1. layer of atomic N on the ferromagnetic Ni(111) surface, 4.2 N atoms/nm²: BEEF-vdW on rescaled rev-vdW-DF2 geometries (remark: the same calculation in rev-vdW-DF2 missed its lab check on pure metals) mean adsorption energy per N atom (N taken from gaseous NH3 minus 3/2 H2, negative if exothermic) 0.85 eV